amorphous SiO2 with 4.1 OH/nm², tetrakis(dimethylamido)hafnium adsorbed on a full inhibitor layer of butanoic acid (bound by nPrCOOH + OH* → C4H7O2* + H2O; 3.4 per nm²), less one molecule per cell,, 1.45 nm² cell / ωB97M-V//r2SCAN+rVV10 (remark: not checked against measurements; one patch of a glass that a learned potential made; the slab has a lower form) / molecular E_ads, negative for exothermic adsorption: -1.09 eV